TaN in P-6m2, WC-type structure, under a constant hydrostatic pressure of 8 GPa, in tension along [2-1-10], other stresses relaxed, stress and strain counted from the hydrostatic state by DFT-r2SCAN => Ta-N bond length (most elongated bond of this type) under a tensile strain of 26.2% 2.402 Å, Ta-N bond length (most elongated bond of this type) under a tensile strain of 27.5% 2.402 Å